Simulation summary

r2SCAN on r2SCAN+rVV10 geometries gives a surface Cu atom (bonded to O; 1.1 Å below the adsorbate-free surface's top heavy atom; one of 2 alike) beside reacted NF3 (split into NO (with O from the slab, with no bond to the surface) and 3 × F (on Cu)) on bare, unpassivated (111) Cu₂O (at a coverage of 0.81/nm²) (remark: another termination may be more stable; the surface is metastable, as it has a lower form; includes a rearrangement of the slab; other products may be lower) a Q_Bader of Cu (ground state) of 0.34 e and an initial-state ΔBE(Cu 2p3/2) range across like atoms (max − min) of 0.25 eV.

r2SCAN gives Lu on Hf's site next to interstitial Cu in monoclinic HfO2 (P21/c) (charge -2, atom: Cu with 4 O at 1.96 to 2.38 Å, 4 Hf at 2.55 to 2.79 Å and 1 Lu at 2.60 Å, part of the defect) a QTAIM atomic charge of Cu in the ground state of -0.04 e.